First-principles data

crystal & space group & theory & computed E$_{g}$^SOC [eV] \\
\hline
Pd2Cu5Au & I4/mmm & r2SCAN & 0.00 \\
La$_{4}$BiSbAs$_{2}$ & P2/m & HSE06 & 0.00 \\